First-principles data

PBE predicts that hexagonal TaNbC2 in P-6m2 has a volume of 13 Å^3/atom.